When Al4NP3(11-20) surface [R3m] (7.4 Å film) is calculated with BEEF-vdW, the electron affinity (EA) is 4.21 eV.

When ZrSSe(0 1 0) surface [Pnma] (5.8 Å film) is calculated with GGA-PBEsol, the electron affinity (EA) is 4.31 eV.

When the (10-11) surface of Na2ThP2 [P-3m1] (10.1 Å film) is calculated with HSEsol, the electron affinity (EA) is 2.05 eV.

When Al2InB2As5(0 1 0) surface [Cm] (7.5 Å film) is calculated with r²SCAN, the electron affinity (EA) is 4.23 eV.

When SnK2Br4(1 0 0) surface [C2/m] (12.4 Å film) is calculated with N12, the electron affinity (EA) is 3.28 eV.

When In3Sc2N5(11-20) surface [R3m] (5.2 Å film) is calculated with GGA-PBEsol, the electron affinity (EA) is 3.78 eV.

When the (11-20) surface of HgZn4STe4 [R3m] (6.4 Å film) is calculated with r²SCAN+rVV10, the electron affinity (EA) is 3.61 eV.

When HfIn2SiO7(0 1 0) surface [Cm] (8.8 Å film) is calculated with HSE06, the electron affinity (EA) is 3.63 eV.

We ran vdW-DF3-opt1 on a sheet of Hf3S2Se3Te [Cm] (1 layer) and found that its electron affinity (EA) is 5.02 eV.

When In5As2Sb3(0 1 0) surface [Cm] (4.5 Å film) is calculated with HSE12, the electron affinity (EA) is 3.43 eV.

When Ni3TlO6(0 1 0) surface [C2/m] (8.4 Å film) is calculated with GGA-PBEsol, the electron affinity (EA) is 5.48 eV.

We ran HSE06 on BiCaO2Cl(0 1 0) surface [P2_1/m] (10.2 Å film) and found that its electron affinity (EA) is 1.92 eV.

We ran GGA-PBEsol on ZnGdPO(11-20) surface [R-3m] (7.8 Å film) and found that its electron affinity (EA) is 3.13 eV.

We ran GGA-PBEsol on La2SbTe3(1 0 0) surface [P4/nmm] (8.8 Å film) and found that its electron affinity (EA) is 4.28 eV.

We ran vdW-DF2 on TiCsO6I(11-20) surface [P312] (10.4 Å film) and found that its electron affinity (EA) is 5.63 eV.

When a two-dimensional crystal of Ge6SnTe8 [R-3] (2 layers) is calculated with HSEsol, the electron affinity (EA) is 4.97 eV.